DFT results

HISS gives F occupying the oxygen site in amorphous 3:2:1 In-Ga-Zn oxide (remark: a learned potential made the glass; not checked against measurements; some of the neutral vacancies are shallow in r2SCAN, and may ionise in a larger cell) a standard deviation over sites of the Fermi level, counted upwards from the conduction band minimum, at which the ion takes two electrons and parts into a neutral O vacancy and a distant ion (charge +1) of 0.19 eV. DFT-HSE06 gives substitutional Cl on the O site in amorphous In-Zn-O (In:Zn = 2:1) (remark: a learned potential made the glass; not checked against measurements; the sites that gave a value needn't be typical; some of the neutral vacancies are shallow in r2SCAN, and may ionise in a larger cell) a standard deviation over sites of the Fermi level, counted upwards from the conduction band minimum, at which the ion takes two electrons and parts into a neutral O vacancy and a distant ion (charge +1) of 0.16 eV.